Calculated properties

We ran scalar-relativistic MP2 on the Mg + Zn system (two neutral atoms in free space) (lowest electronic state found, head-on collision, vs. center-of-mass energy) (remark: not checked against measurements) and found that its distance of closest approach (at 1 eV) is 2.259 Å, its distance of closest approach (at 3 eV) is 1.910 Å, its distance of closest approach (at 10 eV) is 1.501 Å, its distance of closest approach (at 30 eV) is 1.165 Å, its distance of closest approach (at 100 eV) is 0.887 Å and its distance of closest approach (at 300 eV) is 0.667 Å.
We ran a collision-limit estimate on r²SCAN-D4//PBE0-D3(BJ) on the gas-phase reaction Bi(SiH3)Cl2 → BiCl2 + SiH3 (remark: not checked against measurements) and found that its log10 of an upper bound on the high-pressure rate constant in s⁻¹ (200 °C) is -2.4, its log10 of an upper bound on the high-pressure rate constant in s⁻¹ (300 °C) is 1.1 and its log10 of an upper bound on the high-pressure rate constant in s⁻¹ (400 °C) is 3.6.
We ran r²SCAN+rVV10 on hydroxylated anatase TiO2(001) (4.7 terminal OH per nm²) with adsorbed H2O (molecular adsorption, coverage 0.78 nm⁻²) (remark: the real surface's reconstruction is left out) and found that its deformation energy of the surface is 0.15 eV, its deformation energy of the adsorbate is 0.02 eV, its interaction energy of the deformed adsorbate and surface is -0.88 eV, its nonlocal dispersion term of the adsorption energy is -0.08 eV, its zero-point energy change on adsorption is 0.10 eV and its highest harmonic wavenumber of the adsorbate is 3852 cm-1.
When polar Pca2₁ Hf0.5Zr0.5O2 containing Ca on 6.25% of cation sites together with compensating O-site vacancies on 3.12% of O sites (no applied stress, one SQS realization with cell contents Hf15Zr15Ca2O62) is calculated with DFT (LDA), the mean static permittivity (at fixed strain) is 22.9, the static permittivity along the long axis a (at fixed strain) is 20.0, the static permittivity along b (at fixed strain) is 23.6 and the static permittivity along the polar axis c (at fixed strain) is 25.2.
We ran DFT-r2SCAN on an O atom (bonded to 2 Ga and 1 Zn; 3.65 Å from the defect) (the higher in shift of 2 such) at interstitial H (charge -1; as H on metal; nearest metals Ga at 1.6 Å, Ga at 2.4 Å, Zn at 2.4 Å, Ga at 2.8 Å and Zn at 2.9 Å) in amorphous multicomponent oxide with In, Ga and Zn cations in a mole ratio of 1:3:2 (remark: not checked against measurements; a learned potential made the glass; usually not the lowest form at this charge; includes a lasting rearrangement of the glass; without the cell's charged background, about 0.2 eV higher per unit of positive charge; with the core hole its sign may differ) and found that its initial-state O 1s binding-energy shift (relative to its element's mean in the defect-free film) is -0.01 eV and its initial-state O 1s binding-energy shift (relative to the same atom without the defect) is 0.40 eV.
When SiH2I* → SiHI* + H* on the Si-terminated CoSi2(111) surface is calculated with rev-vdW-DF2, the Si-H distance in the transition state (breaking bond) is 2.11 Å, the magnitude of the transition state's imaginary frequency (rigid slab) is 196 cm-1, the net Bader charge on the adsorbate in the transition state is -0.35 e and the zero-point correction to the forward barrier is -0.05 eV.
We ran DFT-r2SCAN on an In atom (with a share of the trapped electrons; neighbours O at 2.14, 2.17, 2.18 and 2.23 Å; nearest metal In at 2.70 Å; 1.75 Å from the defect) at an O vacancy (charge 0; the missing O was bonded to 2 In and 1 Zn; nearest metals In at 1.8 Å, In at 1.8 Å, Zn at 2.9 Å, Zn at 3.4 Å and Ga at 3.6 Å) in am-InGaZnO4 (remark: such values missed their lab check, which had only other elements; a learned potential made the glass) and found that its quadrupole coupling C_Q of ¹¹⁵In is -153 MHz and its field-gradient asymmetry η is 0.51.
We ran LAK on r²SCAN geometries on an O atom (bonded to 2 In, 1 Ga and 1 Zn; 3.96 Å from the defect) at interstitial H (charge -1; as H on metal; nearest metals Zn at 1.7 Å, Zn at 1.8 Å, In at 2.1 Å, In at 3.1 Å and In at 3.3 Å) in amorphous In-Ga-Zn oxide (In:Ga:Zn = 2:1:1) (remark: such values missed their lab check; a learned potential made the glass; usually not the lowest form at this charge) and found that its quadrupole coupling C_Q of ¹⁷O is 3.71 MHz.